DFT results

[HSE06 ΔSCF] SiO2 on Si(001) under 1.5% biaxial compression, Si atom (bonded to 4 Si at 2.31 to 2.34 Å; 4.4 Å from the defect's centre; 7.7 Å into the Si from the interface) at interstitial H (charge -1; 9.0 Å into the Si from the interface) in a stack (remark: atoms' shifts narrowly missed their lab check; one small model of the interface; the frozen core made Si's shifts 12% too large in test molecules): Si 2p core-level shift relative to the mean binding energy inside defect-free Si = -0.37 eV
[r²SCAN ΔSCF] c-Si, substitutional S impurity adjacent to a substitutional Te impurity, charge +2, atom: Si with 1 S at 2.28 Å and 3 Si at 2.33 to 2.37 Å, 2.3 Å from the defect (remark: such values missed their lab check; one k-point can split like atoms by about 0.3 eV; the frozen core may make Si's shifts 10 to 20% too large): Si 2p BE shift vs. pristine crystal = 1.41 eV, initial-state component of the silicon 2p XPS chemical shift, referenced to the defect-free host = 1.40 eV, final-state contribution to the Si 2p core-level shift relative to the perfect crystal = 0.01 eV